Simulation summary

Within B2GP-PLYP-D3(BJ)//ωB97X-D3(BJ), dissociative ionization of gaseous SbS2 into SbS + S⁺ + 2 e⁻ by electron impact (remark: not checked against measurements) is found to have a thermochemical threshold at 0 K of 12.69 eV.

Within ωB97M-V//ωB97X-D3(BJ), the gas-phase dissociative electron attachment e⁻ + Si(OtBu)3 → Si(OtBu)2 + OtBu⁻ (remark: not checked against measurements) is found to have a thermochemical threshold at 0 K of 1.04 eV.

Within PBE0-D3(BJ)//ωB97X-D3(BJ), the gas-phase ion-pair formation e⁻ + Al2Me6 → AlMe3⁺ + AlMe3⁻ + e⁻ (remark: not checked against measurements) is found to have a thermochemical threshold at 0 K of 9.70 eV.

Within PBE0-D3(BJ)//ωB97X-D3(BJ), the gas-phase dissociative ionization e⁻ + BF3(SMe2) → BF3 + Me2S⁺ + 2 e⁻ (remark: not checked against measurements) is found to have a thermochemical threshold at 0 K of 8.91 eV.

Within PBE0-D3(BJ)//ωB97X-D3(BJ), the gas-phase dissociative ionization e⁻ + SiHF2Cl → SiF2Cl⁺ + H + 2 e⁻ (remark: not checked against measurements) is found to have a thermochemical threshold at 0 K of 12.59 eV.

the gas-phase dissociative electron attachment e⁻ + (SiMeCl2)2 → CH3SiCl2SiCl2CH2 + H⁻ (parent molecule: 1,1,2,2-tetrachloro-1,2-dimethyldisilane) was studied in B2GP-PLYP-D3(BJ)//ωB97X-D3(BJ) (remark: not checked against measurements), where its thermochemical threshold at 0 K equals 3.74 eV.

Within B2GP-PLYP-D3(BJ)//ωB97X-D3(BJ), the gas-phase ion-pair formation e⁻ + GeFI2 → GeI2⁺ + F⁻ + e⁻ (remark: not checked against measurements) is found to have a thermochemical threshold at 0 K of 8.93 eV.

Within r²SCAN-D4//ωB97X-D3(BJ), the gas-phase dissociative ionization e⁻ + AlCl(OSiMe3) → AlCl⁺ + OSiMe3 + 2 e⁻ (remark: not checked against measurements) is found to have a thermochemical threshold at 0 K of 12.79 eV.

the gas-phase dissociative electron attachment e⁻ + Ni(iPr-amd) → Ni + iPr-amd⁻ (iPr-amd: N,N'-diisopropylacetamidinato) was studied in r²SCAN-D4//ωB97X-D3(BJ) (remark: not checked against measurements; an electronic state is unsure), where its thermochemical threshold at 0 K equals 1.41 eV.

Within PBE0-D3(BJ)//ωB97X-D3(BJ), the gas-phase dissociative electron attachment e⁻ + C3F8 → n-C3F7⁻ + F (parent molecule: octafluoropropane) (remark: not checked against measurements) is found to have a thermochemical threshold at 0 K of 3.40 eV.

the gas-phase dissociative ionization e⁻ + Si(NMe2)(OMe) → Si(OMe)⁺ + NMe2 + 2 e⁻ was studied in B2GP-PLYP-D3(BJ)//ωB97X-D3(BJ) (remark: not checked against measurements), where its thermochemical threshold at 0 K equals 10.10 eV.

the gas-phase ion-pair formation e⁻ + Cu(NHMe) → Cu⁻ + NHMe⁺ (rearranged) + e⁻ was studied in r²SCAN-D4//ωB97X-D3(BJ) (remark: not checked against measurements), where its thermochemical threshold at 0 K equals 7.12 eV.

Within ωB97M-V//ωB97X-D3(BJ), the gas-phase dissociative electron attachment e⁻ + InH2(NEt2) → InH2⁻ + NEt2 (remark: not checked against measurements) is found to have a thermochemical threshold at 0 K of 1.29 eV.

ion-pair dissociation of gaseous Al(NCO) into Al⁺ and NCO⁻ by electron impact was studied in r²SCAN-D4//ωB97X-D3(BJ) (remark: not checked against measurements), where its thermochemical threshold at 0 K equals 7.95 eV.

the gas-phase dissociative ionization e⁻ + ZrCl4(py) → ZrCl3(py)⁺ + Cl + 2 e⁻ (py: pyridine) was studied in PBE0-D3(BJ)//ωB97X-D3(BJ) (remark: not checked against measurements), where its thermochemical threshold at 0 K equals 10.28 eV.

Within CCSD(T)//ωB97X-D3(BJ), the gas-phase ion-pair formation e⁻ + Et2O → CH3CH2OCH2CH2⁺ (rearranged) + H⁻ + e⁻ (parent molecule: diethyl ether) (remark: not checked against measurements) is found to have a thermochemical threshold at 0 K of 9.43 eV.